{"compound": "Hg₄S₂SeTe", "space_group": "Cm, #8", "method": "PET-OMAD-S (machine-learned potential)", "volume [Å³ per atom]": 23}
{"compound": "ZrWGeSi3", "space_group": "P4mm", "method": "BEEF-vdW", "volume [Å³ per atom]": 15}
{"compound": "InCdPS", "space_group": "R3m, #160", "method": "HSE06", "calculated smallest direct gap [eV]": 1.375}
{"compound": "YInN2", "space_group": "I41/amd", "system": "on the lattice of ScInN2", "method": "r2SCAN+rVV10", "calculated smallest direct gap [eV]": 2.455}
{"compound": "AlGaPSb", "space_group": "P4̄m2, #115", "system": "at 4.5 GPa", "method": "MS0", "calculated band gap [eV]": 0.8}
{"compound": "V₂MoNbC₂", "space_group": "P4mm, #99", "method": "r2SCAN", "density of states within about 0.4 eV of the Fermi level [states/eV per atom]": 0.566, "highest zone-centre vibration of the computed cell [cm⁻¹]": 712.1}
{"compound": "Co₃IrZr₂", "space_group": "R3̄m, #166", "method": "r2SCAN", "volume [Å³ per atom]": 14}
{"compound": "TiNiCuIn", "space_group": "F-43m", "method": "OFR2", "calculated band gap [eV]": 0.0}
{"compound": "RuNb₃", "space_group": "Fm3̄m, #225", "method": "PBEsol", "lowest optical phonon at the zone centre (negative if imaginary) [cm⁻¹]": 197.0}
{"compound": "In₂Ti₂N", "space_group": "R3̄m, #166", "method": "PBEsol", "elastic constant C33 [GPa]": 231.8, "elastic constant C44 [GPa]": 49.71, "Drude plasma energy (mean over directions) [eV]": 3.815, "Drude plasma energy (in the basal plane) [eV]": 4.339, "Drude plasma energy (along c) [eV]": 2.451, "resistivity times mean free path, ρλ (mean over directions) [10⁻¹⁶ Ω m²]": 17.03}
{"compound": "ScGaLi₂O₄", "space_group": "I4̄, #82", "method": "HSEsol", "elastic constant C33 [GPa]": 140.7, "elastic constant C44 [GPa]": 57.75, "Poisson's ratio (Hill average)": 0.322}
{"compound": "Al₃GaN₃As", "space_group": "Pm, #6", "system": "+0.8% uniaxial strain along [100]", "method": "LDA", "density of states within about 0.2 eV of the Fermi level [states/eV per atom]": 0.074, "energy relative to the unstrained cell [meV/atom]": 0.610, "uniaxial stress, positive in tension [GPa]": 1.915}